Calculated properties

HfZrO4 [Pc], N on O's site next to Y on Zr's site, polar orthorhombic phase, Hf and Zr in alternate (001) planes, charge 0, on the O site with 2 Hf at 2.04 to 2.13 Å and 1 Zr at 2.17 Å | r²SCAN (remark: such values missed their lab check, which had only other elements) | Zr 3d XPS binding energy shift from the pristine host (initial-state approximation, one atom 3.1 Å away from the defect center) -0.20 eV